Q: What does DFT (r2SCAN) give for the Ba-Ag compound Ba2Ag in I4/mmm, No. 139?
A: The N(E) within ~0.2 eV of EF is 0.936 states/eV per atom and the average vF is 3.940 10⁵ m/s.

Task: estimate the WC result for the Ti-Cu-In compound TiCuIn in P6_3/mmc, No. 194.
Answer: N(E) within ~0.2 eV of EF 0.941 states/eV per atom

Q: What does revTPSS give for the lanthanum ruthenium rhodium boride LaRuRh2B in P4/mmm, No. 123 (same cell size and shape as ScRuRh2B)?
A: The N(E) within ~0.2 eV of EF is 0.605 states/eV per atom.

Task: estimate the DFT (r2SCAN) result for the tantalum zirconium tungsten carbide Ta2ZrWC2 in P3m1, No. 156 (same cell size and shape as Ta2NbWC2).
Answer: N(E) within ~0.2 eV of EF 0.203 states/eV per atom, ħω_p (directional average) 1.907 eV, Drude ħω_p (ab-plane component) 2.068 eV, unscreened plasma frequency along c 1.535 eV, directionally averaged resistivity–mean free path product 51.06 10⁻¹⁶ Ω m² and ρ0λ within the basal plane 44.42 10⁻¹⁶ Ω m²

Task: estimate the WC result for ZnSiAs2 (zinc silicon arsenide) in R3m, No. 160.
Answer: N(E) within ~0.2 eV of EF 0.149 states/eV per atom

Q: What does HSE12 give for the Ta-Rh compound Ta5Rh in P4/mmm, No. 123 (under biaxial strain of -2% in the (001) plane)?
A: The N(E) within ~0.2 eV of EF is 0.545 states/eV per atom and the ⟨σ∥⟩ (tension positive) is -6.261 GPa.

Q: What does hybrid DFT (HSE06) give for Hf3ZrC2N2 in Cmmm, No. 65?
A: The N(E) within ~0.2 eV of EF is 0.206 states/eV per atom.

Q: What does DFT (r2SCAN) give for the tin lead silicide Sn3Pb3Si2 in P3m1, No. 156 (+1% (0001) biaxial strain, out-of-plane dimension fixed)?
A: The N(E) within ~0.2 eV of EF is 0.182 states/eV per atom, the strain-induced change in total energy is 1.809 meV per atom and the ⟨σ∥⟩ (tension positive) is 0.908 GPa.

Task: estimate the WC result for TiNb4 in R-3m.
Answer: N(E) within ~0.2 eV of EF 1.538 states/eV per atom

Task: estimate the DFT (PBEsol) result for TaPd2Ni in P4/mmm (-3.6% biaxial strain in the (001) plane).
Answer: N(E) within ~0.2 eV of EF 1.695 states/eV per atom, average vF 1.729 10⁵ m/s, spin polarization around the Fermi energy 7.32 %, maximum site-projected spin moment 0.084 μB, strain-induced change in total energy 43.28 meV per atom and ⟨σ∥⟩ (tension positive) -14.31 GPa

Q: What does hybrid DFT (HSE06) give for K3O4F in I4/mmm, No. 139?
A: The N(E) within ~0.2 eV of EF is 0.912 states/eV per atom.

Task: estimate the optB88-vdW result for Pd4InGaAl4 in C2/m (at 6 GPa).
Answer: N(E) within ~0.2 eV of EF 0.246 states/eV per atom

Q: What does WC give for Au5InSb in P4/mmm?
A: The N(E) within ~0.2 eV of EF is 0.325 states/eV per atom.

Q: What does WC give for the Ta-Al compound TaAl2 in P4/nmm, No. 129?
A: The N(E) within ~0.2 eV of EF is 0.858 states/eV per atom.

Q: What does DFT (PBEsol) give for Ca3InO in Pm-3m (at 4 GPa)?
A: The N(E) within ~0.2 eV of EF is 0.734 states/eV per atom, the ħω_p (directional average) is 3.550 eV and the directionally averaged resistivity–mean free path product is 15.44 10⁻¹⁶ Ω m².

Task: estimate the HISS result for the Ni-In-Au-Sn compound Ni2InAuSn2 in P-4m2, No. 115.
Answer: N(E) within ~0.2 eV of EF 0.352 states/eV per atom

Q: What does vdW-DF3-opt1 give for the Ni-Cu-Al compound NiCuAl in Cmcm, No. 63 (under biaxial strain of -1.2% in the (010) plane)?
A: The N(E) within ~0.2 eV of EF is 0.280 states/eV per atom, the strain-induced change in total energy is 3.542 meV per atom and the ⟨σ∥⟩ (tension positive) is -3.725 GPa.

Task: estimate the r2SCAN+SOC result for Ta2PtTi3 in R-3m.
Answer: N(E) within ~0.2 eV of EF 0.567 states/eV per atom

Task: estimate the DFT (LDA) result for Ge3S4Se2 in P3m1.
Answer: N(E) within ~0.2 eV of EF 0.158 states/eV per atom

Task: estimate the mBEEF result for the barium tin germanide BaSn2Ge2 in I4/mmm, No. 139.
Answer: N(E) within ~0.2 eV of EF 0.366 states/eV per atom

Q: What does WC give for VPd3 in Pm-3m (remark: not the ground state)?
A: The N(E) within ~0.2 eV of EF is 1.201 states/eV per atom, the average vF is 2.189 10⁵ m/s, the spin polarization around the Fermi energy is 88.19 % and the maximum site-projected spin moment is 1.306 μB.

Task: estimate the rMS-RPBEl result for CaPtBN in P4/nmm.
Answer: N(E) within ~0.2 eV of EF 0.136 states/eV per atom

Q: What does DFT (PBEsol) give for the Nb-Pt-Sn compound Nb6PtSn in Pm-3, No. 200?
A: The N(E) within ~0.2 eV of EF is 1.444 states/eV per atom, the polycrystalline shear modulus in the Voigt-Reuss-Hill approximation is 68.11 GPa, the isotropic Young's modulus in the Voigt–Reuss–Hill (VRH) scheme is 183.2 GPa, the stiffness matrix element C11 is 340.2 GPa, the stiffness matrix element C12 is 124.4 GPa and the stiffness matrix element C44 is 49.63 GPa.

Q: What does DFT (r2SCAN) give for the rubidium silver indium fluoride RbAgInF6 in C2, No. 5 (remark: doubtful: the average over energy may be far from the value at the Fermi level itself, and can even change the other way)?
A: The N(E) within ~0.2 eV of EF is 0.620 states/eV per atom.

Q: What does hybrid DFT (HSE06) give for the V-Co compound VCo3 in Pm-3m, No. 221?
A: The N(E) within ~0.2 eV of EF is 0.309 states/eV per atom and the average vF is 4.520 10⁵ m/s.

Task: estimate the DFT (PBEsol) result for C3GeSi6 in R3m, No. 160.
Answer: N(E) within ~0.2 eV of EF 0.185 states/eV per atom

Q: What does DFT (PBEsol) give for C3Si7 in R3m, No. 160?
A: The N(E) within ~0.2 eV of EF is 0.241 states/eV per atom.

Task: estimate the DFT (r2SCAN) result for the In-Ni-Sn compound InNi2Sn in P4/mmm, No. 123.
Answer: N(E) within ~0.2 eV of EF 0.320 states/eV per atom, average vF 7.633 10⁵ m/s, ħω_p (directional average) 6.079 eV, Drude ħω_p (ab-plane component) 5.944 eV, unscreened plasma frequency along c 6.340 eV and directionally averaged resistivity–mean free path product 11.63 10⁻¹⁶ Ω m²

Q: What does DFT (r2SCAN) give for IrNi in Pm-3m?
A: The N(E) within ~0.2 eV of EF is 1.041 states/eV per atom and the average vF is 4.405 10⁵ m/s.

Task: estimate the hybrid DFT (HSE06) result for the copper arsenide Cu4As in I4/m, No. 87 (+1.2% uniaxial strain parallel to [110]).
Answer: N(E) within ~0.2 eV of EF 0.242 states/eV per atom, strain-induced change in total energy 0.449 meV per atom and σ_uniaxial (tensile > 0) 0.826 GPa

Task: estimate the r2SCAN+SOC result for the scandium zirconium nitride ScZrN in P-6m2, No. 187 (+1.5% (11-20) biaxial strain, out-of-plane dimension fixed).
Answer: N(E) within ~0.2 eV of EF 0.342 states/eV per atom, strain-induced change in total energy 6.437 meV per atom and ⟨σ∥⟩ (tension positive) 4.199 GPa

Q: What does DFT (r2SCAN) give for Ta2NbAsP2 in Amm2, No. 38 (-3% uniaxial deformation along [001], cell otherwise fixed)?
A: The N(E) within ~0.2 eV of EF is 0.147 states/eV per atom, the strain-induced change in total energy is 13.89 meV per atom and the σ_uniaxial (tensile > 0) is -9.177 GPa.